{"formula": "Al3SiTa2", "sg": "Fmmm, #69", "xc": "HSE06", "average volume per atom [Å³/atom]": 20.1}